First-principles data

Q: What does MACE-MPA-0 (machine-learned potential) give for a (010)-oriented surface of SnGe$_4$Si [Cm, no. 8] (H-terminated 8.2 Å slab)?
A: The surface energy relative to the bulk and H2 molecules is 0.279 J/m².

Q: What does r2SCAN+SOC give for a (001)-oriented surface of ordered Si$_{0.5}$Sn$_{0.5}$ [Fmmm, no. 69] (H-terminated 11.0 Å slab) (remark: doubtful: it includes the strain energy of another functional's geometry)?
A: The surface energy relative to the bulk and H2 molecules is 0.819 J/m².

Q: What does LDA give for a (001)-oriented surface of ordered Ge$_{0.75}$Si$_{0.25}$ [P2$_1$/m, no. 11] (H-terminated 13.0 Å slab) (remark: doubtful: it includes the strain energy of another functional's geometry)?
A: The surface energy relative to the bulk and H2 molecules is 0.180 J/m².

Task: estimate the r2SCAN result for the (010) surface of Si3Ge2Sn [Cm] (4.0 Å film, hydrogen-capped).
Answer: surface energy relative to the bulk and H2 molecules 0.228 J/m²